First-principles data

- Cs₂LiBiBr₆ [Fm3̄m], ε_[111] = +0.5%, uniaxial: PBE+D3 energy difference ΔE with respect to the unstrained lattice 0.134 meV/atom, uniaxial stress (+ tensile, − compressive) 0.153 GPa